Simulation summary

one-shot HSE06 on r2SCAN+rVV10 orbitals and geometries gives a free-standing (001) slab of polar orthorhombic (Pca21) ZrO2 with 12 cation layers (polar axis [001], no adsorbates, faces labeled by the initial (as-cut) polarization direction) (remark: not checked against measurements; the film left that phase as it relaxed, and what it became depends on the search) a slab energy in excess of the bulk crystal divided by the total area of both surfaces of 1.439 J/m² and an energy difference E − Em (m: bulk monoclinic P21/c phase) of 262.2 meV per cation.
LDA on r2SCAN+rVV10 geometries gives a freestanding (001)-oriented tetragonal Hf0.5Zr0.5O2 (P42/nmc) thin film with a thickness of 6 cation layers (indexed using lattice parameters 3.6, 3.6 and 5.2 Å, alternating planes of hafnium and zirconium, uptake of 1 NH3 per 26 Å² cell on each face) (remark: not checked against measurements; the film left that phase as it relaxed, and what it became depends on the search) a surface excess energy per unit area relative to the parent crystal and gaseous NH3 at 0 K, averaged over both sides of 0.510 J/m², an E − E_ref (ref.: bulk monoclinic P21/c with isolated NH3 at 0 K) of 220.4 meV per cation and a [E(slab + n NH3) − E(bare slab) − n E(NH3)]/n of -1.911 eV.
PBEsol on r2SCAN+rVV10 geometries gives a freestanding (101)-oriented tetragonal HfO2 (P42/nmc) thin film with a thickness of 2 cation layers (indexed with a = 3.6 Å, b = 3.6 Å, c = 5.2 Å, slab cell relaxed in plane, per-area values normalized to the as-cut area, no adsorbates) (remark: not checked against measurements; the film left that phase as it relaxed, and what it became depends on the search) a slab energy in excess of the bulk crystal divided by the total area of both surfaces of 0.805 J/m², an energy difference E − Em (m: bulk monoclinic P21/c phase) of 696.4 meV per cation and a magnitude of the vacuum-level offset between the two faces of 0.00 eV.